Computed values

Q: What does DFT-r2SCAN give for Li₂La₂Co₁₅ [R3̄m, rhombohedral]?
A: The largest atomic moment is 1.90 μB, the magnetisation is 1.12 T and the size of the spin polarisation at Fermi level is 62 %.

Q: What does DFT-r2SCAN give for AgCuF3 [C2/c]?
A: The largest atomic moment is 0.74 μB and the magnetisation is 0.00 T.

Task: estimate the DFT-r2SCAN result for NpRh₂Si₂ [I4/mmm, tetragonal].
Answer: volume 16.6 Å³/atom

Q: What does DFT-r2SCAN give for Na₄Ni₃MnO₈ [R3̄m, rhombohedral]?
A: The density is 4.75 g/cm³, the energy above competing phases is 8 meV/atom, the cohesive energy is 4.36 eV/atom and the states at Fermi level is 0.34 per eV per atom.

Task: estimate the r²SCAN+U+rVV10 result for CrAsO₄ [P2₁/c, monoclinic].
Answer: formation energy -1.85 eV/atom
In experiments on CrAsO4 (phase not stated), the formation enthalpy is -1062.1 kJ/mol (298.15 K).

Q: What does r²SCAN+U give for LaCr₃O₆ [R3̄, rhombohedral]?
A: The density is 5.86 g/cm³.

Task: estimate the DFT-r2SCAN result for HfTiBi [I4/mmm, tetragonal].
Answer: largest atomic moment 0.80 μB, magnetisation 0.00 T, size of the spin polarisation at Fermi level 0.0 % and lead of parallel spins over the best other order -16 meV per magnetic atom

Q: What does DFT-PBEsol give for VFeCoBe [R-3m]?
A: The net magnetic moment is 0.00 μB/atom.

Q: What does r²SCAN+rVV10 give for Na₂BaCdP₂ [Pmc2₁, orthorhombic]?
A: The volume is 24.7 Å³/atom.

Q: What does r²SCAN, harmonic give for Ba₃Lu₂Hf₃O₁₂ [R3, rhombohedral]?
A: The lowest optical phonon at Γ (negative if imaginary) by r2SCAN is 80 cm⁻¹, the highest phonon at Γ without the LO shift by r2SCAN is 797 cm⁻¹, the lowest phonon among the waves that double the cell (negative if imaginary) by r2SCAN is 47 cm⁻¹, the most imaginary phonon (negative, or 0 if there is none) by r2SCAN is 0 cm⁻¹, the top of the phonon spectrum by r2SCAN is 797 cm⁻¹ and the mean phonon frequency by r2SCAN is 289 cm⁻¹.

Task: estimate the PBEsol against the same mixture result for MgTi₂Rh₅Pd₄ [Pmm2, orthorhombic] (compare: mixture).
Answer: energy in PBEsol above the mixture of its competing phases 25 meV per atom

Task: estimate the DFT-PBE result for cubic Zr₃N₄.
Answer: net magnetic moment 0.00 μB/atom

Q: What does DFT-HSE06 give for MgAl₂H₈ [C2/m, monoclinic]?
A: The calculated band gap is 4.19 eV.

Task: estimate the DFT-r2SCAN result for NaLi2AlH6 [P-3].
Answer: volume 9.8 Å³/atom

Q: What does r²SCAN+U+rVV10 give for K₂CrCl₄ [P4/mmm, tetragonal]?
A: The largest atomic moment is 3.35 μB, the magnetisation is 0.00 T and the lead of parallel spins over the best other order is -28 meV per magnetic atom.

Task: estimate the DD-r²SCANH result for BeP₂O₆ [P2₁/c, monoclinic].
Answer: calculated band gap 10.89 eV

Task: estimate the r²SCAN+rVV10 result for NaZn₂GaSe₄ [R3̄m, rhombohedral].
Answer: volume 21.9 Å³/atom

Task: estimate the DFT-r2SCAN result for SrSm₂BeO₅ [I4/mcm, tetragonal] (remark: 4f levels left out).
Answer: calculated least direct gap 4.53 eV

Task: estimate the DFT-PBE result for Rh4Te [P4/nmm].
Answer: net magnetic moment 0.00 μB/atom

Q: What does r²SCAN+rVV10 give for Sr₃CaMn₂O₆(OH)₂ [P1, triclinic]?
A: The volume is 12.0 Å³/atom.

Q: What does DFT-r2SCAN give for AsP3 [R3]?
A: The volume is 20.7 Å³/atom.

Task: estimate the DFT-r2SCAN result for ZrCo₃BeB [P6/mmm, hexagonal].
Answer: volume 10.8 Å³/atom

Task: estimate the DFT-r2SCAN result for DyPtSn [P-62m].
Answer: formation energy -1.20 eV/atom

Q: What does r²SCAN+U+rVV10 give for CuMn₂Cl₆ [C2/m, monoclinic]?
A: The largest atomic moment is 4.38 μB, the magnetisation is 0.56 T, the size of the spin polarisation at Fermi level is 100 % and the lead of parallel spins over the best other order is 42 meV per magnetic atom.